First-principles data

r²SCAN+rVV10 predicts that polar orthorhombic (Pca21) Hf0.5Zr0.5O2 with Tb on 18.8% of the cation sites and compensating vacancies on 4.69% of the O sites (cell and ions relaxed to zero stress, single Hf13Zr13Tb6O61 SQS cell) (remark: the polar phase is strongly distorted; a more distorted form of the stress-free polar phase is lower) has a CN_eff(Tb) of 6.7, a mean Tb bond length of 2.304 angstrom, a CN_eff(Hf) of 6.5, a mean Hf bond length of 2.124 angstrom, a CN_eff(Zr) of 6.3 and a mean Zr bond length of 2.136 angstrom.